Computed values

Crystal  Symmetry  Case  Theory  Remark  ΔE_sub [eV]
ScAuCuGa  F4̄3m, #216  Ag dopant on a Cu site (AgCu), 1-in-8 replacement  r2SCAN meta-GGA  -  0.11
CaAl₂O₄ (calcium monoaluminate)  P2₁/m, #11  Ce dopant on a Ca site (CeCa), 1-in-4 replacement  r2SCAN meta-GGA  doubtful: it includes the strain energy of another functional's geometry  1.81
V3Ni  Pm-3n  Cd substituting for Ni, 1 in 8  DFT-LDA  doubtful: it includes the strain energy of another functional's geometry  2.16
D022 vanadium trialuminide  -  Y dopant on a vanadium site (Y_V), 1-in-9 replacement  r2SCAN+SOC  doubtful: it includes the strain energy of another functional's geometry  1.41
Sc₂AgGa  Fm3̄m, #225  Pb dopant on a Ga site (PbGa), 1-in-8 replacement  r2SCAN meta-GGA  -  0.43
Cu₃SbS₄  Pmn2₁, #31  As dopant on a Sb site (AsSb), 1-in-4 replacement  OFR2  doubtful: it includes the strain energy of another functional's geometry  0.21
Pt₂In₃  P3̄m1, #164  Pd dopant on an In site (PdIn) (6-fold site), 1-in-18 replacement  PET-OMat-S (machine-learned potential)  -  0.10
CuHg2BSe4  I-4  Al substituting for B, 1 in 5  HSE06 hybrid DFT  -  -2.25
TiRu2NiAl2  P4mm  Hf substituting for Ti, 1 in 4  DFT (PBEsol)  -  0.34
Hf2ZrS4Se2  P3m1  Te substituting for Se (next to 3 Hf), 1 in 8  PET-OMat-S (machine-learned potential)  doubtful: it includes the strain energy of another functional's geometry  0.81
SnGe₃  Cm, #8  Bi dopant on a Ge site (BiGe) (site 10 of 12), 1-in-36 replacement  HSE06 hybrid DFT  doubtful: it includes the strain energy of another functional's geometry  0.87
HfNbZn2  P4/mmm  Sc substituting for Hf, 1 in 8  r2SCAN+SOC  doubtful: it includes the strain energy of another functional's geometry  -0.04
Au2InSn3  P-6m2  Zn substituting for Sn (site 4 of 4), 1 in 18  DFT-LDA  doubtful: it includes the strain energy of another functional's geometry  0.59
chalcopyrite copper thiogallate  -  Al dopant on a Cu site (AlCu), 1-in-10 replacement  HSE06 hybrid DFT  doubtful: it includes the strain energy of another functional's geometry  2.87
HfRhNi₂  P4/mmm, #123  Ir dopant on a Rh site (IrRh), 1-in-8 replacement  N12  doubtful: it includes the strain energy of another functional's geometry  -0.05
La₆NbO₁₂  R3̄, #148  Sr dopant on a La site (SrLa), 1-in-12 replacement  HSE06 hybrid DFT  doubtful: it includes the strain energy of another functional's geometry  4.96
Hg₄S₂SeTe  I4̄2m, #121  As dopant on a Te site (AsTe), 1-in-4 replacement  BEEF-vdW  -  1.02
InGa₃As₄  P3m1, #156  Si dopant on an In site (SiIn), 1-in-4 replacement  r2SCAN meta-GGA  doubtful  1.17
Ti₂Ir₆B  P4/mmm, #123  Ru dopant on an Ir site (RuIr) (13-fold site), 1-in-24 replacement  r2SCAN meta-GGA  -  0.20
ZrSn3Se8  P-1  S substituting for Se (site 1 of 4), 1 in 16  DFT-LDA  doubtful: it includes the strain energy of another functional's geometry  -0.49
Ba₂Pd₄CuSn₃  P4̄m2, #115  Cs dopant on a Ba site (CsBa), 1-in-8 replacement  HSE06 hybrid DFT  -  2.48
Li₄Pt₃Si  R32, #155  As dopant on a Si site (AsSi), 1-in-4 replacement  SevenNet-l3i5 (machine-learned potential)  -  1.02
NiAs-type aluminum monophosphide  P6₃/mmc, #194  N dopant on a P site (NP), 1-in-24 replacement  WC  doubtful: it includes the strain energy of another functional's geometry  -0.24
D03 Fe₃Ge  -  Ga dopant on a Fe site (GaFe) (next to 8 Fe), 1-in-24 replacement  PET-OMat-S (machine-learned potential)  -  0.46